1. InB3N4 in P3m1, neutral B vacancy (VB) (site 2 of 3), 32-atom cell: DFT-HSE06 calculated largest E_g near the Fermi energy 1.378 eV, calculated energy separation between the highest filled and lowest empty states 0.000 eV
2. Zn2HgCd2S5 in Cm, neutral Zn vacancy (VZn) (site 1 of 2), 30-atom cell: DFT-PBEsol (remark: doubtful: the moment doesn't fit the electron count, so bands are partly filled on this k-mesh) net spin magnetic moment per cell 0.504 μ_B, largest on-site spin moment 0.054 μ_B
3. KIrSe2 in R-3m, (11-20) surface, 11.6 Å film: DFT-HSE06 (remark: doubtful: it includes the strain energy of another functional's geometry) E_surf 0.79 J/m^2
4. barium copper sulfur fluoride, thin (100)-oriented layer, about 8 Å thick, with Br for the outermost F: DFT-HSE06 electron affinity χ 2.78 eV
5. Zn2BeMgTe4 in Pm: DFT-r2SCAN bulk elastic modulus 48 GPa
6. ditungsten carbide in Pbcn, W-site vanadium, 1 in 16: DFT-r2SCAN cell length a 4.704 Å, b 6.060 Å, lattice parameter c 5.196 Å, average nearest-neighbor distance at the 3-coordinate dopant site 2.060 Å, lattice volume change on a per-atom basis -0.775 %
7. TiAl2 in Cmmm, Cd substituting for Al (site 1 of 3), 1 in 24: DFT-r2SCAN substitution energy 0.99 eV
8. AlPd14V in P4/mmm: DFT-r2SCAN D(E) averaged from about 0.4 eV below to about 0.4 eV above E_F 1.067 states/eV per atom
9. WVGeSi3 in P4mm: PBEsol+DMFT largest lasting magnetic moment of any d shell in the paramagnetic regime 0.166 μ_B, largest instantaneous d-shell moment m_inst 1.818 μ_B, m*/m_band 1.127
10. La2Sc3 in R-3m, (11-20) surface, 6.8 Å film: PET-OMat-S (machine-learned potential) E_surf 0.92 J/m^2
11. InNi2U2 in P4/mbm, In-site Mg (MgIn), 1 in 6: DFT-PBEsol substitution energy 0.49 eV
12. Bi2MnTe4 in P-1, neutral Mn vacancy (VMn) (site 2 of 2), 28-atom cell, from the pure elements: optPBE-vdW (remark: not the ground state; doubtful: it includes the strain energy of another functional's geometry) ΔE_f 0.66 eV